Simulation summary

Ca2Au3Zn6 (P31m) | HSE06 | average DOS within approximately ±0.4 eV of the Fermi level 0.345 states/eV per atom
IrB3 (P63/mmc), neutral iridium vacancy, 32-atom simulation cell | HSE06 | average DOS within approximately ±0.4 eV of the Fermi level 0.231 states/eV per atom
Y2NiZn (Fm-3m) | WC | average DOS within approximately ±0.4 eV of the Fermi level 0.686 states/eV per atom
Nb2MoCrN4 (C2/m), neutral N interstitial, 32-atom cell | r2SCAN | average DOS within approximately ±0.4 eV of the Fermi level 0.194 states/eV per atom | cell spin magnetic moment 0.078 μB | largest atomic spin magnetic moment 2.326 μB
TaWSe3Te (P3m1), niobium substitutional on tantalum (next to 3 Se and 3 Te), site fraction 1/8 | r2SCAN+rVV10 (remark: doubtful: the cells may differ in a second way, such as a distortion that only some of them made, so their differences needn't come from the stated change) | average DOS within approximately ±0.4 eV of the Fermi level 0.361 states/eV per atom
Ag2Cu4O7F (P1), middle pair | r2SCAN | average DOS within approximately ±0.4 eV of the Fermi level 0.422 states/eV per atom | energy change ΔE on forming the pair from isolated defects -0.107 eV
SrPt2GaAl (I-4m2), Pd substituting for Pt, 1 in 10 | r2SCAN | average DOS within approximately ±0.4 eV of the Fermi level 0.435 states/eV per atom
La2ZnN2 (I4/mmm), phosphorus substitutional on nitrogen, site fraction 1/10 | r2SCAN | average DOS within approximately ±0.4 eV of the Fermi level 0.323 states/eV per atom
ScZn2 (P63/mmc) | HSE06 | average DOS within approximately ±0.4 eV of the Fermi level 0.559 states/eV per atom
Sr2RuPt3Ge4 (P-4m2) | r2SCAN | average DOS within approximately ±0.4 eV of the Fermi level 0.398 states/eV per atom
CaPtSiGe2 (I4mm) | r2SCAN | average DOS within approximately ±0.4 eV of the Fermi level 0.294 states/eV per atom
Y3Mn3S8 (R-3m), iron substitutional on manganese (4-fold site), site fraction 1/6 | r2SCAN (remark: not the ground state) | average DOS within approximately ±0.4 eV of the Fermi level 0.213 states/eV per atom | spin polarization P close to the Fermi level 26.78 % | cell spin magnetic moment 29 μB | largest atomic spin magnetic moment 4.490 μB
Ti2Rh (I4/mmm) | HSEsol | average DOS within approximately ±0.4 eV of the Fermi level 0.343 states/eV per atom
L10 VIr, arsenic substitutional on vanadium, site fraction 1/16 | PBEsol | average DOS within approximately ±0.4 eV of the Fermi level 0.981 states/eV per atom
Ti5Co3 (P4/mmm), molybdenum substitutional on titanium (site 1 of 3), site fraction 1/20 | PBEsol | average DOS within approximately ±0.4 eV of the Fermi level 1.047 states/eV per atom | spin polarization P close to the Fermi level 4.54 % | cell spin magnetic moment 6.226 μB | largest atomic spin magnetic moment 0.636 μB
tin telluride (P-3m1), neutral fluorine interstitial, 36-atom simulation cell | PBEsol | average DOS within approximately ±0.4 eV of the Fermi level 0.212 states/eV per atom
TiMo2 (I4/mmm), hafnium substitutional on titanium, site fraction 1/9 | r2SCAN | average DOS within approximately ±0.4 eV of the Fermi level 0.847 states/eV per atom
Sc4Ir2PdZn (R-3m), gallium substitutional on zinc, site fraction 1/4 | r2SCAN+SOC | average DOS within approximately ±0.4 eV of the Fermi level 0.505 states/eV per atom
Rh2Pd (P-3m1), gold substitutional on palladium, site fraction 1/9 | r2SCAN | average DOS within approximately ±0.4 eV of the Fermi level 1.525 states/eV per atom
MoAl5 (C2/c), Co substituting for Al (next to 9 Al and 3 Mo), 1 in 30 | HSE06 | average DOS within approximately ±0.4 eV of the Fermi level 0.147 states/eV per atom | spin polarization P close to the Fermi level -5.99 % | cell spin magnetic moment 1.708 μB | largest atomic spin magnetic moment 1.758 μB
Ti2Al3 (P4/m), gallium substitutional on aluminum (next to 6 Al and 6 Ti), site fraction 1/24 | r2SCAN+rVV10 | average DOS within approximately ±0.4 eV of the Fermi level 0.555 states/eV per atom
HfNi2Si2 (I4/mmm) | PBEsol | average DOS within approximately ±0.4 eV of the Fermi level 0.555 states/eV per atom
Hf4C3S (R-3m), neutral hydrogen interstitial, 32-atom simulation cell | r2SCAN-L | average DOS within approximately ±0.4 eV of the Fermi level 0.252 states/eV per atom
IrZn15 (P-6m2), cadmium substitutional on zinc (site 1 of 5), site fraction 1/45 | r2SCAN | average DOS within approximately ±0.4 eV of the Fermi level 0.220 states/eV per atom